First-principles data

Ag2BiV3S6 [P-62m]
functional: DFT-r2SCAN
average spin moment per V atom including induced moments: 0.66 μB

MnGdTeO6 [No. 15]
functional: r2SCAN+U
average spin moment per Gd atom including induced moments: 7 μB
average spin moment per Mn atom including induced moments: 4 μB

V2NiSe4 [No. 164]
functional: DFT-r2SCAN
average spin moment per Ni atom including induced moments: 1.5 μB
average spin moment per V atom including induced moments: 1.76 μB

FeC2O4·2H2O [No. 15]
functional: r2SCAN+U+rVV10
average spin moment per Fe atom including induced moments: 4 μB

SnMnGe2Br8 [No. 2]
functional: r2SCAN+U+rVV10
average spin moment per Mn atom including induced moments: 5 μB

RuNiBa2O6 [No. 166]
functional: DFT-r2SCAN
average spin moment per Ni atom including induced moments: 1.85 μB

C8H11FeO5 [No. 11]
functional: r2SCAN+rVV10
average spin moment per Fe atom including induced moments: 5 μB

C9H14GdN3O10 [No. 2]
functional: r2SCAN+rVV10
average spin moment per Gd atom including induced moments: 7 μB